{"formula": "SnAg3Ba", "sg": "I4mm", "case": "Zn at the Ag position (ZnAg) (5-fold site), 1 of 15 replaced", "xc": "hybrid DFT (HSE06)", "remark": "doubtful: the average over energy may be far from the value at the Fermi level itself, and can even change the other way", "density of states within about 0.4 eV of the Fermi level [states/eV per atom]": 0.326}
{"formula": "TaHf3N4", "sg": "Pmm2", "xc": "DFT-PBEsol", "density of states within about 0.4 eV of the Fermi level [states/eV per atom]": 0.309}